Simulation summary

α-Al2O3 [R-3c], C on O's site next to Hf on Al's site, charge 0, spin 1/2, about C1 symmetry, nucleus: O with 4 Al at 1.87 to 1.94 Å, 2.83 Å from the atom with the most spin by PBEsol on HSE06 geometries (remark: the sign means little, as η is near 1) → quadrupole coupling eQVzz/h of ¹⁷O 2.01 MHz
rutile TiO<sub>2</sub>, vanadium-for-Ti substitution, charge 0, spin 1/2, about C2v symmetry, nucleus: O with 3 Ti at 1.93 to 2.00 Å, 5.45 Å from the atom with the most spin, mean of 4 alike by PBEsol on HSE06 geometries (remark: its structure isn't quite that of the measured centre; the sign means little, as η is near 1) → quadrupole coupling eQVzz/h of ¹⁷O 0.96 MHz